Mn4Se3Te [Pmm2] was studied in r2SCAN, where its theoretical smallest valence-to-conduction band gap at the same k-point equals 0.760 eV. Within PW91, orthorhombic Cu₃Co [Cmmm, orthorhombic] (remark: doubtful: it includes the strain energy of another functional's geometry) is found to have a formation energy per atom of 0.13 eV atom⁻¹. Within PBE, orthorhombic Co₂LaAs₄ [Fddd, orthorhombic] is found to have a net magnetization of 0.16 μ_B/atom. Measurements on KI (rocksalt, Fm-3m) find a band gap of 6.3 eV (80 K, direct, Γ15(3/2)-Γ1 interband threshold, optical absorption). Within r2SCAN, B2 potassium iodide is found to have a theoretical smallest valence-to-conduction band gap at the same k-point of 4.419 eV.